Computed values

Formula; Theory; Remark; Result
CHCHCCHCHC on the (101̄1) surface of ruthenium; RPBE//rev-vdW-DF2; the same calculation in rev-vdW-DF2 missed its lab check; reaction energy of formation from gaseous CH₄ and gaseous H₂ 6.48 eV
CH₂C(O)CHC on the (110) surface of molybdenum; optB88-vdW//rev-vdW-DF2; the same calculation in rev-vdW-DF2 missed its lab check; formation energy relative to CH₄(g), H₂O(g) and H₂(g) 2.46 eV